Calculated properties

Task: estimate the HSE06 result for a neutral Ir-on-Sb antisite (4-fold site) in Sr2IrRh4Sb3 (space group P-4m2) (30-atom cell).
Answer: density of states within about 0.4 eV of the Fermi energy 0.565 states/eV per atom

Task: estimate the r²SCAN result for osmium on the iron site (OsFe) in Fe2PtPdSi2 (space group No. 99) (sublattice concentration 1/8).
Answer: lattice constant c 6.293 Å, mean dopant–neighbour distance over the 8 closest atoms 2.507 Å and change in cell volume per atom 2.265 %

Q: What does r²SCAN give for B3N2P (space group No. 21)?
A: The unit-cell parameter a is 3.964 Å, the length of lattice vector b is 11.84 Å and the lattice constant c is 3.962 Å.

Task: estimate the r²SCAN result for a neutral scandium vacancy (VSc) in ScSnO2 (space group No. 166) (28 atoms/cell).
Answer: density of states within about 0.4 eV of the Fermi energy 0.153 states/eV per atom

Task: estimate the PBEsol result for Ge substituting for Si (site 1 of 3) in Sr2Pt3GaSi4 (space group C222) (1 in 12).
Answer: density of states within about 0.4 eV of the Fermi energy 0.373 states/eV per atom

Task: estimate the revTPSS result for gallium on the copper site (GaCu) (site 1 of 2) in kesterite-type Cu2ZnGeS4 (sublattice concentration 1/8) (remark: doubtful).
Answer: ΔE_sub 1.15 eV

Q: What does PBEsol give for Zr3TiPt4Pd8 (space group No. 139)?
A: The bulk modulus is 217 GPa.

Task: estimate the LDA result for Sb substituting for Si (site 2 of 2) in Ti10Ge3Si3 (space group Amm2) (1 in 6) (remark: doubtful: it includes the strain energy of another functional's geometry).
Answer: ΔE_sub 0.81 eV

Task: estimate the rVV10 result for a two-dimensional crystal of GaSnTe (space group No. 166) (1 monolayer).
Answer: energy of cleavage 0.33 J/m²

Task: estimate the PBEsol result for the (001) surface of Hf2TiC2 (space group C2/m) (11.7 Å film).
Answer: vacuum work function 2.94 eV

Q: What does r²SCAN give for the (10-10) face of RbVBr3 (space group No. 194) (film thickness 6.3 Å)?
A: The largest local magnetic moment (spin contribution) is 2.661 μ_B.

Q: What does PBEsol+D3(BJ) give for InAlGa2P3As (space group Pm)?
A: The theoretical energy band gap is 0.94 eV.

Q: What does r²SCAN give for the (0001) face of Ti3AsSe3 (space group No. 176) (film thickness 3.5 Å)?
A: The surface energy is 0.58 J/m².

Q: What does r2SCAN+rVV10 give for Ba3PtPd4Au4 (space group P2)?
A: The E_form is -0.63 eV per atom.

Q: What does BEEF-vdW give for niobium on the titanium site (NbTi) in TiTaCr4 (space group No. 216) (sublattice concentration 1/4)?
A: The density of states within about 0.4 eV of the Fermi energy is 0.894 states/eV per atom.

Task: estimate the MACE-MPA-0 (machine-learned potential) result for Sn substituting for In in La2ScInO6 (space group P21/c) (1 in 4).
Answer: ΔE_sub 0.17 eV